Calculated properties

| Crystal | System | Theory | Remark | Result |
|---|---|---|---|---|
| amorphous InGaZnO4 with a low mass density of 4.75 g cm⁻³ | O atom (neighbours Ga at 1.90 Å (which has 4 O), In at 2.08 Å (5 O), In at 2.09 Å (4 O); 3.0 Å from the defect) at an O vacancy (charge +1; the missing O was bonded to 1 In and 2 Ga; nearest metals In at 1.7 Å, Ga at 1.8 Å, Ga at 2.3 Å, Ga at 3.2 Å and Ga at 3.6 Å) | HSE06 on r2SCAN geometries | a learned potential made the glass; this form is never the stable one in HSE06 | s-orbital spin population in the atom's PAW sphere 0.011 electrons; p component of the local spin magnetization in the PAW sphere 0.047 electrons |
| amorphous 4:1:1 indium-gallium-zinc oxide | In atom (neighbours O at 2.03, 2.10, 2.14, 2.24 and 2.35 Å; nearest metal In at 2.83 Å; 2.26 Å from the defect) at an O vacancy (charge +1; the missing O was bonded to 3 In; nearest metals In at 1.8 Å, In at 2.3 Å, In at 2.7 Å, In at 3.8 Å and In at 3.9 Å) | DFT (r2SCAN) | a learned potential made the glass; it may ionize in a larger cell; this form is never the stable one in HSE06 | s-orbital spin population in the atom's PAW sphere 0.040 electrons; p component of the local spin magnetization in the PAW sphere 0.026 electrons; spin-up minus spin-down d occupation in the atom's PAW sphere 0.007 electrons |
| Ga2O3 (amorphous) | O atom (neighbours Ga at 1.85 Å (which has 4 O), Ga at 1.89 Å (3 O), Ga at 2.02 Å (5 O); 3.1 Å from the defect) at an O vacancy (charge +1; the missing O was bonded to 3 Ga; nearest metals Ga at 1.9 Å, Ga at 2.0 Å, Ga at 2.2 Å, Ga at 3.1 Å and Ga at 3.3 Å) | HSE06 on r2SCAN geometries | a learned potential made the glass; this form is never the stable one in HSE06 | s-orbital spin population in the atom's PAW sphere 0.007 electrons; p component of the local spin magnetization in the PAW sphere 0.044 electrons |
| amorphous 1:3:6 indium-gallium-zinc oxide | Ga atom (neighbours O at 1.84, 1.86 and 1.90 Å; nearest metal Zn at 2.68 Å; 3.86 Å from the defect) with the most spin in its sphere at an O vacancy holding one H (charge 0; as H on metal; the missing O was bonded to 1 Ga and 3 Zn; nearest metals Ga at 1.8 Å, Zn at 2.0 Å, Zn at 2.0 Å, Zn at 2.6 Å and In at 3.3 Å) | DFT (r2SCAN) | a learned potential made the glass; this form is never the stable one in HSE06 | s-orbital spin population in the atom's PAW sphere 0.109 electrons; p component of the local spin magnetization in the PAW sphere 0.109 electrons; spin-up minus spin-down d occupation in the atom's PAW sphere 0.008 electrons |
| amorphous 1:1:4 indium-gallium-zinc oxide | Ga atom (neighbours O at 1.87, 1.89, 1.91 and 1.94 Å; nearest metal Zn at 3.16 Å; 1.93 Å from the defect) at an O vacancy (charge +1; the missing O was bonded to 2 Ga and 2 Zn; nearest metals Ga at 1.8 Å, Ga at 1.9 Å, Zn at 2.5 Å, Zn at 2.7 Å and Zn at 3.3 Å) | DFT (r2SCAN) | a learned potential made the glass; it may ionize in a larger cell; this form is never the stable one in HSE06 | s-orbital spin population in the atom's PAW sphere 0.008 electrons; p component of the local spin magnetization in the PAW sphere 0.007 electrons; spin-up minus spin-down d occupation in the atom's PAW sphere 0.004 electrons |
| amorphous In-Ga-Zn oxide (In:Ga:Zn = 2:1:2) | Ga atom (neighbours O at 1.83, 1.87, 1.90 and 2.07 Å; nearest metal Zn at 2.88 Å; 1.73 Å from the defect) at an O vacancy (charge +1; the missing O was bonded to 1 In, 1 Ga and 1 Zn; nearest metals Ga at 1.7 Å, Zn at 1.9 Å, In at 2.1 Å, Zn at 3.3 Å and In at 3.4 Å) | DFT (r2SCAN) | a learned potential made the glass; this form is never the stable one in HSE06 | s-orbital spin population in the atom's PAW sphere 0.032 electrons; p component of the local spin magnetization in the PAW sphere 0.040 electrons; spin-up minus spin-down d occupation in the atom's PAW sphere 0.010 electrons |
| a-In-Zn-O (cation ratio In:Zn = 1:5) | In atom (neighbours O at 2.07, 2.08, 2.12, 2.20 and 2.21 Å; nearest metal Zn at 2.89 Å; 4.27 Å from the defect) at interstitial H (charge 0; as H on metal; nearest metals Zn at 1.7 Å, Zn at 1.7 Å, In at 2.8 Å, Zn at 3.0 Å and In at 3.0 Å) | DFT (r2SCAN) | a learned potential made the glass; the structure isn't a minimum in HSE06; this form is never the stable one in HSE06 | s-orbital spin population in the atom's PAW sphere -0.001 electrons; p component of the local spin magnetization in the PAW sphere 0.000 electrons; spin-up minus spin-down d occupation in the atom's PAW sphere 0.002 electrons |
| amorphous Ga-Zn oxide (Ga:Zn = 1:1) | O atom (neighbours Ga at 1.89 Å (which has 4 O), Ga at 1.91 Å (4 O), Zn at 1.99 Å (3 O), Zn at 2.18 Å (4 O); 3.34 Å from the defect) at an O vacancy (charge +1; the missing O was bonded to 2 Ga and 1 Zn; nearest metals Zn at 1.9 Å, Ga at 2.1 Å, Ga at 2.3 Å, Ga at 3.2 Å and Zn at 3.2 Å) | HSE06 on r2SCAN geometries | a learned potential made the glass; it may ionize in a larger cell; this form is never the stable one in HSE06 | s-orbital spin population in the atom's PAW sphere 0.010 electrons; p component of the local spin magnetization in the PAW sphere 0.029 electrons |